First-principles data

Task: estimate the r2SCAN + spin-orbit coupling result for holes in CuInZrSeS₂ [Cmcm] (remark: The undoped crystal's own electrons and holes change the coefficient by 10 μV/K or more up to 10¹⁸ per cm³ at 600 K and up to 10¹⁹ at 900 K, and the second set's often at heavier doping and lower temperature too. Those values hang on the gap, and on giving electrons and holes the same relaxation time. r2SCAN usually makes a gap too narrow. HSE06 gives these bands a gap of 1.06 eV).
Answer: Seebeck coefficient at 300 K (doping 1e+18 per cm³) 541 μV/K, Seebeck coefficient at 300 K (doping 1e+19 per cm³) 347 μV/K, Seebeck coefficient at 300 K (doping 1e+20 per cm³) 175 μV/K and Seebeck coefficient at 300 K (doping 1e+21 per cm³) 48 μV/K

Q: What does r²SCAN give for LiAlSe2 [Pna21] (at 300 K)?
A: The lattice thermal conductivity within one 100 nm grain (a) is 4.3 W/(m K), the lattice thermal conductivity within one 100 nm grain (b) is 3.6 W/(m K) and the lattice thermal conductivity within one 100 nm grain (c) is 4.4 W/(m K).

Q: What does r²SCAN give for Gd2OSe2 [Pnma]?
A: The mean phonon frequency (Gd) is 114 cm-1, the mean phonon frequency (O) is 387 cm-1 and the mean phonon frequency (Se) is 137 cm-1.

Q: What does r2SCAN+U give for Mn₂(SO₄)₃ (manganic sulfate) [R3̄]?
A: The vibrational free energy (50 K) is 94 meV/atom, the vibrational free energy (100 K) is 93 meV/atom, the vibrational free energy (200 K) is 85 meV/atom, the vibrational free energy (298 K) is 71 meV/atom, the vibrational free energy (600 K) is -2 meV/atom and the vibrational free energy (1000 K) is -150 meV/atom.

Task: estimate the r2SCAN + spin-orbit coupling result for holes in Cu₃AsSe₃S [Cm] (remark: The undoped crystal's own electrons and holes change the coefficient by 10 μV/K or more up to 10²¹ per cm³ at 300 K, up to 10²¹ at 600 K and up to 10²¹ at 900 K, and the second set's often at heavier doping and lower temperature too. Those values hang on the overlap, and on giving electrons and holes the same relaxation time. r2SCAN can close a real gap. HSE06 gives these bands no gap).
Answer: Seebeck coefficient at 300 K (doping 1e+18 per cm³) 26 μV/K, Seebeck coefficient at 300 K (doping 1e+19 per cm³) 26 μV/K, Seebeck coefficient at 300 K (doping 1e+20 per cm³) 27 μV/K and Seebeck coefficient at 300 K (doping 1e+21 per cm³) 27 μV/K

Q: What does r²SCAN give for Ti₂GaN MAX phase (T = 600 K) (remark: metallic, and in good metals electrons carry most of the heat; by r2SCAN, their part is 33 W/(m K) at 300 K; the lattice part leaves out scattering by electrons, so may be too high)?
A: The lattice thermal conductivity is 8.4 W/(m K), the isotopically pure lattice thermal conductivity is 8.6 W/(m K), the lattice thermal conductivity in 100 nm grains is 5.8 W/(m K), the lattice thermal diffusivity is 2.8 mm²/s, the isochoric heat capacity is 3.03 MJ/(m³ K) and the heat capacity weighted anharmonic linewidth percent of frequency is 1.8.

Q: What does r²SCAN give for Rb₂BaPt₂(CN)₈ [P4/mmm]?
A: The vibrational free energy (50 K) is 91 meV/atom, the vibrational free energy (100 K) is 87 meV/atom, the vibrational free energy (200 K) is 70 meV/atom, the vibrational free energy (298 K) is 46 meV/atom, the vibrational free energy (600 K) is -64 meV/atom and the vibrational free energy (1000 K) is -261 meV/atom.

Task: estimate the r2SCAN + spin-orbit coupling result for conduction electrons in SrGa₂B₂O₇ [Cmcm].
Answer: highest power factor over relaxation time (300 K) 2.7 ×10¹⁰ W/(m K² s), highest power factor over relaxation time (600 K) 7.6 ×10¹⁰ W/(m K² s) and highest power factor over relaxation time (900 K) 14 ×10¹⁰ W/(m K² s)

Q: What does r²SCAN give for Sr₃N₂ (strontium nitride) [R3̄]?
A: The vibrational free energy (50 K) is 36 meV/atom, the vibrational free energy (100 K) is 33 meV/atom, the vibrational free energy (200 K) is 16 meV/atom, the vibrational free energy (298 K) is -12 meV/atom, the vibrational free energy (600 K) is -138 meV/atom and the vibrational free energy (1000 K) is -364 meV/atom.

Q: What does r²SCAN give for BiMg2GaO6 [R3]?
A: The largest Pockels coefficient is 3.09 pm/V, the largest n3r is 30.2 pm/V and the largest n3r over the permittivity along the field is 2.18 pm/V.

Q: What does r2SCAN + spin-orbit coupling give for conduction electrons in LaBiO₄ [C2/c]?
A: The highest power factor over relaxation time (300 K) is 2.7 ×10¹⁰ W/(m K² s), the highest power factor over relaxation time (600 K) is 7.1 ×10¹⁰ W/(m K² s) and the highest power factor over relaxation time (900 K) is 12 ×10¹⁰ W/(m K² s).

Task: estimate the r2SCAN and HSE06 result for Y₃AlVS₇ [P6₃].
Answer: static dielectric constant 14.3